We ran DFT (r2SCAN) on Al₀.₃₄Ca₀.₃₄Si₀.₃₂O₀.₈₉N₀.₄ glass (remark: a learned potential made the glass) and found that its low-frequency dielectric constant is 9.37.

We ran DFT (r2SCAN) on amorphous Zr39La24Al22Hf15 oxynitride with 31% N (remark: a learned potential made the glass) and found that its low-frequency dielectric constant is 22.3.

We ran DFT (r2SCAN) on 78.2ZrO₂–11.7Y₂O₃–10.1HfO₂ glass (mol%) (remark: a learned potential made the glass) and found that its low-frequency dielectric constant is 23.2.

When H₃₉Si₂₂N₂₁C₁₈ glass (2.007 g/cc) is calculated with r2SCAN with HSE06's shift (remark: a learned potential made the glass; this method failed a lab check: refractive index), the n (λ = 633 nm) is 1.940.

When As₄₇S₅₃ glass is calculated with r2SCAN+D3 (remark: a learned potential made the glass), the formation energy E_f is -0.0419 eV per atom.

When amorphous Ge30Te53Se17 is calculated with r2SCAN with HSE06's shift (remark: a learned potential made the glass), the n (λ = 1550 nm) is 3.801.

We ran DFT (r2SCAN) on 28.2In₂O₃-52.6ZnO-19.2SnO₂ glass (mol%) (remark: a learned potential made the glass) and found that its low-frequency dielectric constant is 14.3.

When 43.3GeO₂–34TiO₂–3.1Nb₂O₅–19.6TeO₂ glass (mol%) is calculated with r2SCAN+rVV10 (remark: a learned potential made the glass), the mass density (ρ) is 4.286 g/cm3, the elastic modulus is 67.5 GPa, the average cation coordination number is 4.52, the average bond length is 1.849 angstrom and the ΔEf is -2.18 eV per atom.

We ran r2SCAN with HSE06's shift on amorphous Ge21As5Se74 (remark: a learned potential made the glass) and found that its n (λ = 1550 nm) is 2.494.

We ran hybrid DFT (HSE06) on Sb₂₅Ge₁₄Se₄₈.₂Te₁₂.₈ glass (remark: a learned potential made the glass) and found that its calculated electronic gap not counting tail states is 1.89 eV.

When Ge₃₃Se₃₄S₃₃ glass is calculated with r2SCAN+rVV10 (remark: a learned potential made the glass), the mass density (ρ) is 3.394 g/cm3, the elastic modulus is 16.5 GPa, the average coordination number Z is 2.66, the average bond length is 2.306 angstrom and the ΔEf is -0.240 eV per atom.

We ran DFT (r2SCAN) on 54SiO₂–34ZnO–12GeO₂ glass (mol%) (remark: a learned potential made the glass) and found that its low-frequency dielectric constant is 6.35.

We ran hybrid DFT (HSE06) on Si₀.₅₁Sr₀.₄₉O₀.₈₅₂N₀.₄₃₉ glass (remark: a learned potential made the glass) and found that its calculated energy gap including band tails is 3.61 eV.

We ran DFT (r2SCAN) on 61In₂O₃-39Ga₂O₃ glass (mol%) (remark: a learned potential made the glass) and found that its low-frequency dielectric constant is 15.8.

When 57.1ZrO₂–37TiO₂–5.8La₂O₃ glass (mol%) is calculated with DFT (r2SCAN) (remark: a learned potential made the glass), the low-frequency dielectric constant is 24.1.

We ran r2SCAN with HSE06's shift on Sb₄₈Se₅₂ glass (remark: a learned potential made the glass) and found that its n (λ = 1550 nm) is 3.684.

We ran DFT (r2SCAN) on amorphous Ba36Zr34Hf30 oxide (remark: a learned potential made the glass) and found that its low-frequency dielectric constant is 17.0.

When 52.9ZrO₂–19.1Al₂O₃–16.9Nb₂O₅–11Y₂O₃ glass (mol%) is calculated with r2SCAN+rVV10 (remark: a learned potential made the glass), the mass density (ρ) is 4.850 g/cm3, the elastic modulus is 122 GPa, the average cation coordination number is 5.95, the average bond length is 2.072 angstrom and the ΔEf is -3.39 eV per atom.

We ran DFT (r2SCAN) on 72SnO₂–18WO₃–10SiO₂ glass (mol%) (remark: a learned potential made the glass) and found that its low-frequency dielectric constant is 12.2.

When Ge₂₆Te₄₉S₂₅ glass is calculated with DFT (r2SCAN) (remark: a learned potential made the glass), the low-frequency dielectric constant is 16.8.

When Hf₀.₅₄Y₀.₃₆Sr₀.₁O₁.₂₅₁N₀.₃₁₃ glass is calculated with r2SCAN with HSE06's shift (remark: a learned potential made the glass), the calculated Tauc gap is 3.91 eV and the n (λ = 633 nm) is 2.141.

When 67.4ZrO₂–22.1HfO₂–10.5Y₂O₃ glass (mol%) is calculated with r2SCAN with HSE06's shift (remark: a learned potential made the glass), the calculated Tauc gap is 5.16 eV and the n (λ = 633 nm) is 2.130.

When 72HfO₂–20PbO–8TiO₂ glass (mol%) is calculated with r2SCAN+rVV10 (remark: a learned potential made the glass), the mass density (ρ) is 8.649 g/cm3, the elastic modulus is 105 GPa, the average cation coordination number is 5.98, the average bond length is 2.153 angstrom and the ΔEf is -3.33 eV per atom.

We ran r2SCAN+rVV10 on Ge₄₁As₂₀Sb₈Te₃₁ glass (remark: a learned potential made the glass) and found that its mass density (ρ) is 5.421 g/cm3, its elastic modulus is 34.9 GPa, its average coordination number Z is 3.15, its average bond length is 2.614 angstrom and its ΔEf is 0.0917 eV per atom.

We ran r2SCAN+rVV10 on Al₀.₅₅Si₀.₃La₀.₁₅O₁.₀₈₁N₀.₃₈ glass (remark: a learned potential made the glass) and found that its mass density (ρ) is 3.649 g/cm3, its elastic modulus is 117 GPa, its average cation coordination number is 4.56, its average bond length is 1.952 angstrom and its ΔEf is -2.69 eV per atom.

When 56.1SiO₂–28.1Y₂O₃–15.8Ta₂O₅ glass (mol%) is calculated with DFT (r2SCAN) (remark: a learned potential made the glass), the formation energy E_f is -3.271 eV per atom.

We ran DFT (r2SCAN) on 88.9HfO₂–11.1Al₂O₃ glass (mol%) (remark: a learned potential made the glass) and found that its low-frequency dielectric constant is 17.4.

We ran r2SCAN+rVV10 on 27.4Al₂O₃–45.9TiO₂–26.8HfO₂ glass (mol%) (remark: a learned potential made the glass) and found that its mass density (ρ) is 5.145 g/cm3, its elastic modulus is 153 GPa, its average cation coordination number is 5.50, its average bond length is 1.943 angstrom and its ΔEf is -3.37 eV per atom.

When 84.4SiO₂–11B₂O₃–4.6Al₂O₃ glass (mol%) is calculated with r2SCAN+rVV10 (remark: a learned potential made the glass), the mass density (ρ) is 2.189 g/cm3, the elastic modulus is 54.9 GPa, the average cation coordination number is 3.80, the average bond length is 1.590 angstrom and the ΔEf is -2.89 eV per atom.

When HfO₁.₇₆₉N₀.₁₅₄ glass is calculated with DFT (r2SCAN) (remark: a learned potential made the glass), the low-frequency dielectric constant is 20.8.

When amorphous Si62Ca38 oxynitride with 18% N is calculated with DFT (r2SCAN) (remark: a learned potential made the glass), the low-frequency dielectric constant is 9.25.

When Si₂₄As₂₃Ge₁₈Se₃₅ glass is calculated with DFT (r2SCAN) (remark: a learned potential made the glass), the low-frequency dielectric constant is 12.4.